Formula; Case; Method; Remark; Result
the aqueous equilibrium [Zn(H2O)6]²⁺ + C3H4N2 ⇌ [Zn(C3H4N2)(H2O)5]²⁺ + H2O; ligand, in any protonation state: imidazole; PBE0-D3(BJ)/SMD//B3LYP-D4 with 12 explicit outer waters; "the same calculation in ωB97M-V/SMD missed its lab check; the method's mean absolute error on like measurements is 2.2 log units"; binding constant expressed as log10 K at 25 °C 3.7
the aqueous equilibrium [Ga(H2O)6]³⁺ + C3H6NO2⁻ ⇌ [Ga(C3H7NO2)(OH)(H2O)4]²⁺ + H2O; ligand, in any protonation state: β-alaninate; PBE0-D3(BJ)/SMD//B3LYP-D4 with no outer waters; "the same calculation in ωB97M-V/SMD missed its lab check; the method's mean absolute error on like measurements is 8.8 log units"; binding constant expressed as log10 K at 25 °C 23.8
the aqueous equilibrium [La(H2O)9]³⁺ + C2H4NO2⁻ ⇌ [La(C2H4NO2)(H2O)8]²⁺ + H2O; ligand, in any protonation state: glycinate; LC-ωPBE-D3(BJ)/SMD//B3LYP-D4 with no outer waters; "the same calculation in ωB97M-V/SMD missed its lab check; the method's mean absolute error on like measurements is 8.8 log units"; binding constant expressed as log10 K at 25 °C 5.3
complexation equilibrium [Co(H2O)6]²⁺ + C5H7O2⁻ ⇌ [Co(C5H7O2)(H2O)4]⁺ + 2 H2O in water; ligand, in any protonation state: acetylacetonate; r²SCAN-D4/SMD//B3LYP-D4 with no outer waters; "the same calculation in ωB97M-V/SMD missed its lab check; the method's mean absolute error on like measurements is 8.8 log units"; binding constant expressed as log10 K at 25 °C 15.3
complexation equilibrium [Co(H2O)6]²⁺ + C2H4NO2⁻ ⇌ [Co(C2H4NO2)(H2O)4]⁺ + 2 H2O in water; ligand, in any protonation state: acetohydroxamate; PBE0-D3(BJ)/SMD//B3LYP-D4 with no outer waters; "the same calculation in ωB97M-V/SMD missed its lab check; the method's mean absolute error on like measurements is 8.8 log units"; binding constant expressed as log10 K at 25 °C 16.0
the aqueous equilibrium [Co(H2O)6]²⁺ + C5H8NO2⁻ ⇌ [Co(C5H8NO2)(H2O)4]⁺ + 2 H2O; ligand, in any protonation state: L-prolinate; ωB97M-V/SMD//B3LYP-D4 with no outer waters; "this method missed its lab check; the method's mean absolute error on like measurements is 8.1 log units"; "binding constant expressed as log10 K at 25 °C 12.7; ΔG° of reaction at 25 °C -72.6 kJ mol⁻¹"
the aqueous equilibrium [Al(H2O)6]³⁺ + C4H4O6²⁻ ⇌ [Al(C4H4O6)(H2O)4]⁺ + 2 H2O; ligand, in any protonation state: L-tartrate; DLPNO-CCSD(T)/CBS//B3LYP-D4 plus ωB97M-V/SMD solvation with no outer waters; "the same calculation in ωB97M-V/SMD missed its lab check; the method's mean absolute error on like measurements is 9.5 log units"; binding constant expressed as log10 K at 25 °C 20.8
displacement of one H2O from aqueous [Ga(H2O)6]³⁺ by Br⁻ to form [GaBr(H2O)5]²⁺; -; LC-ωPBE-D3(BJ)/SMD//B3LYP-D4 with no outer waters; "the same calculation in ωB97M-V/SMD missed its lab check; the method's mean absolute error on like measurements is 8.8 log units"; binding constant expressed as log10 K at 25 °C 8.9
reaction [Ru(H2O)6]³⁺ + C8H4O4²⁻ ⇌ [Ru(C8H5O4)(OH)(H2O)4]⁺ + H2O in aqueous solution; ligand, in any protonation state: phthalate; PBE0-D3(BJ)/SMD//B3LYP-D4 with 12 explicit outer waters; "the same calculation in ωB97M-V/SMD missed its lab check; the method's mean absolute error on like measurements is 2.2 log units"; binding constant expressed as log10 K at 25 °C 8.6
the aqueous equilibrium [In(H2O)6]³⁺ + C2H7NO ⇌ [In(C2H7NO)(H2O)4]³⁺ + 2 H2O; ligand, in any protonation state: ethanolamine; ωB97M-V/SMD//B3LYP-D4 with 12 explicit outer waters; "this method missed its lab check; the method's mean absolute error on like measurements is 1.8 log units; a structure keeps a stray imaginary mode"; "binding constant expressed as log10 K at 25 °C 5.4; ΔG° of reaction at 25 °C -30.6 kJ mol⁻¹"
aqueous binding of H2P2O7²⁻ to [Co(H2O)6]²⁺ yielding [Co(H2P2O7)(H2O)4] + 2 H2O; ligand, in any protonation state: pyrophosphate; ωB97M-V/SMD//B3LYP-D4 with 12 explicit outer waters; "this method missed its lab check; the method's mean absolute error on like measurements is 1.8 log units"; "binding constant expressed as log10 K at 25 °C 2.8; ΔG° of reaction at 25 °C -15.8 kJ mol⁻¹"
the aqueous equilibrium [Ce(H2O)8]³⁺ + Cl⁻ ⇌ [CeCl(H2O)7]²⁺ + H2O; -; r²SCAN-D4/SMD//B3LYP-D4 with 12 explicit outer waters; "the same calculation in ωB97M-V/SMD missed its lab check; the method's mean absolute error on like measurements is 1.9 log units; Ce's f orbital was held fixed, which can move it by several kJ/mol"; binding constant expressed as log10 K at 25 °C -2.3
the aqueous equilibrium [SbF3(H2O)2] + F⁻ ⇌ [SbF4(H2O)]⁻ + H2O; -; ωB97M-V/SMD//B3LYP-D4 with 12 explicit outer waters; "this method missed its lab check; the method's mean absolute error on like measurements is 1.8 log units"; "binding constant expressed as log10 K at 25 °C 2.8; ΔG° of reaction at 25 °C -16.1 kJ mol⁻¹"
reaction [Al(H2O)6]³⁺ + C5H7NO4²⁻ ⇌ [Al(C5H8NO4)(OH)(H2O)4]⁺ + H2O in aqueous solution; ligand, in any protonation state: L-glutamate; ωB97M-V/SMD//B3LYP-D4 with no outer waters; "this method missed its lab check; the method's mean absolute error on like measurements is 8.1 log units"; "binding constant expressed as log10 K at 25 °C 26.9; ΔG° of reaction at 25 °C -153.6 kJ mol⁻¹"
the aqueous equilibrium [Ni(NH3)2(H2O)4]²⁺ + NH3 ⇌ [Ni(NH3)3(H2O)3]²⁺ + H2O; -; LC-ωPBE-D3(BJ)/SMD//B3LYP-D4 with no outer waters; "the same calculation in ωB97M-V/SMD missed its lab check; the method's mean absolute error on like measurements is 8.8 log units"; binding constant expressed as log10 K at 25 °C 5.1
[Fe(H2O)6]³⁺(aq) + CH4N2O(aq) ⇌ [Fe(CH4N2O)(H2O)5]³⁺(aq) + H2O; ligand, in any protonation state: urea; ωB97M-V/SMD//B3LYP-D4 with no outer waters; "this method missed its lab check; the method's mean absolute error on like measurements is 8.1 log units"; "binding constant expressed as log10 K at 25 °C 4.4; ΔG° of reaction at 25 °C -25.0 kJ mol⁻¹"
reaction [Zn(H2O)6]²⁺ + CH3O3S⁻ ⇌ [Zn(CH3O3S)(H2O)5]⁺ + H2O in aqueous solution; ligand, in any protonation state: methanesulfonate; r²SCAN-D4/SMD//B3LYP-D4 with no outer waters; "the same calculation in ωB97M-V/SMD missed its lab check; the method's mean absolute error on like measurements is 8.8 log units"; binding constant expressed as log10 K at 25 °C 1.9
aqueous equilibrium [Ce(H2O)8]³⁺ + C10H12N2O8⁴⁻ ⇌ [Ce(C10H12N2O8)(H2O)2]⁻ + 6 H2O; ligand, in any protonation state: ethylenediaminetetraacetate; LC-ωPBE-D3(BJ)/SMD//B3LYP-D4 with no outer waters; "the same calculation in ωB97M-V/SMD missed its lab check; the method's mean absolute error on like measurements is 8.8 log units"; binding constant expressed as log10 K at 25 °C 46.8
complexation equilibrium [Ni(C6H4O2)(H2O)4](aq) + C6H4O2²⁻(aq) ⇌ [Ni(C6H4O2)2(H2O)2]²⁻(aq) + 2 H2O; ligand, in any protonation state: catecholate; LC-ωPBE-D3(BJ)/SMD//B3LYP-D4 with no outer waters; "the same calculation in ωB97M-V/SMD missed its lab check; the method's mean absolute error on like measurements is 8.8 log units; a structure keeps a stray imaginary mode"; binding constant expressed as log10 K at 25 °C 16.6
aqueous equilibrium [Ce(H2O)9]⁴⁺ + H3SiO4⁻ ⇌ [Ce(H3SiO4)(H2O)7]³⁺ + 2 H2O; ligand, in any protonation state: silicate; r²SCAN-D4/SMD//B3LYP-D4 with no outer waters; "the same calculation in ωB97M-V/SMD missed its lab check; the method's mean absolute error on like measurements is 8.8 log units"; binding constant expressed as log10 K at 25 °C 24.7
conversion of [Pt(H2O)4]²⁺ to the neutral complex [Pt(SO4)(H2O)3] in aqueous solution by uptake of SO4²⁻ and loss of H2O; ligand, in any protonation state: sulfate; ωB97M-V/SMD//B3LYP-D4 with 12 explicit outer waters plus a DLPNO-CCSD(T) correction found without them; "the same calculation in ωB97M-V/SMD missed its lab check; the method's mean absolute error on like measurements is 2.3 log units"; binding constant expressed as log10 K at 25 °C 5.9
the aqueous equilibrium [Pt(H2O)4]²⁺ + C3H3N2⁻ ⇌ [Pt(C3H4N2)(OH)(H2O)2]⁺ + H2O; ligand, in any protonation state: pyrazole; PBE0-D3(BJ)/SMD//B3LYP-D4 with no outer waters; "the same calculation in ωB97M-V/SMD missed its lab check; the method's mean absolute error on like measurements is 8.8 log units"; binding constant expressed as log10 K at 25 °C 36.3
the aqueous equilibrium [Sr(H2O)9]²⁺ + C2H4O7P2⁴⁻ ⇌ [Sr(C2H4O7P2)(H2O)5]²⁻ + 4 H2O; ligand, in any protonation state: 1-hydroxyethane-1,1-diphosphonate; ωB97M-V/C-PCM//B3LYP-D4 with no outer waters; the same calculation in ωB97M-V/SMD missed its lab check; binding constant expressed as log10 K at 25 °C 27.3
complexation reaction [AuCl3(H2O)] + Cl⁻ ⇌ [AuCl4]⁻ + H2O in aqueous solution; -; ωB97M-V/SMD//B3LYP-D4 with no outer waters; "this method missed its lab check; the method's mean absolute error on like measurements is 8.1 log units"; "binding constant expressed as log10 K at 25 °C 16.4; ΔG° of reaction at 25 °C -93.5 kJ mol⁻¹"
aqueous equilibrium [Ru(H2O)6]³⁺ + P2O7⁴⁻ ⇌ [Ru(P2O7)(H2O)4]⁻ + 2 H2O; ligand, in any protonation state: pyrophosphate; r²SCAN-D4/SMD//B3LYP-D4 with 12 explicit outer waters; "the same calculation in ωB97M-V/SMD missed its lab check; the method's mean absolute error on like measurements is 1.9 log units"; binding constant expressed as log10 K at 25 °C 18.7
the aqueous equilibrium [La(H2O)9]³⁺ + C2H6O7P2²⁻ ⇌ [La(C2H6O7P2)(H2O)6]⁺ + 3 H2O; ligand, in any protonation state: 1-hydroxyethane-1,1-diphosphonate; PBE0-D3(BJ)/SMD//B3LYP-D4 with 12 explicit outer waters; "the same calculation in ωB97M-V/SMD missed its lab check; the method's mean absolute error on like measurements is 2.2 log units"; binding constant expressed as log10 K at 25 °C 11.8
[Cr(NH3)4(H2O)2]³⁺(aq) + NH3(aq) ⇌ [Cr(NH3)5(H2O)]³⁺(aq) + H2O; -; r²SCAN-D4/SMD//B3LYP-D4 with no outer waters; "the same calculation in ωB97M-V/SMD missed its lab check; the method's mean absolute error on like measurements is 8.8 log units"; binding constant expressed as log10 K at 25 °C 5.9
aqueous equilibrium [Cd(HO2)(H2O)5]⁺ + HO2⁻ ⇌ [Cd(HO2)2(H2O)5]; ligand, in any protonation state: peroxide; ωB97M-V/SMD//B3LYP-D4 with 12 explicit outer waters; "this method missed its lab check; the method's mean absolute error on like measurements is 1.8 log units"; "binding constant expressed as log10 K at 25 °C 1.6; ΔG° of reaction at 25 °C -9.0 kJ mol⁻¹"
aqueous binding of HPO4²⁻ to [Cu(H2O)6]²⁺ yielding [Cu(HPO4)(H2O)4] + 2 H2O; ligand, in any protonation state: phosphate; ωB97M-V/SMD//B3LYP-D4 with no outer waters; "this method missed its lab check; the method's mean absolute error on like measurements is 8.1 log units"; "binding constant expressed as log10 K at 25 °C 16.0; ΔG° of reaction at 25 °C -91.4 kJ mol⁻¹"
the aqueous equilibrium [FeCl5(H2O)]²⁻ + Cl⁻ ⇌ [FeCl6]³⁻ + H2O; -; r²SCAN-D4/SMD//B3LYP-D4 with no outer waters; "the same calculation in ωB97M-V/SMD missed its lab check; the method's mean absolute error on like measurements is 8.8 log units"; binding constant expressed as log10 K at 25 °C -5.3
ligand exchange reaction [Zn(H2O)6]²⁺ + C2H3N3 → [Zn(C2H3N3)(H2O)5]²⁺ + H2O in water; ligand, in any protonation state: 1,2,4-triazole; DLPNO-CCSD(T)/CBS//B3LYP-D4 plus ωB97M-V/SMD solvation with no outer waters; "the same calculation in ωB97M-V/SMD missed its lab check; the method's mean absolute error on like measurements is 9.5 log units"; binding constant expressed as log10 K at 25 °C 1.5
aqueous binding of C2O4²⁻ to [Pd(H2O)4]²⁺ yielding [Pd(C2O4)(H2O)2] + 2 H2O; ligand, in any protonation state: oxalate; PBE0-D3(BJ)/SMD//B3LYP-D4 with 12 explicit outer waters; "the same calculation in ωB97M-V/SMD missed its lab check; the method's mean absolute error on like measurements is 2.2 log units; a structure keeps a stray imaginary mode"; binding constant expressed as log10 K at 25 °C 10.8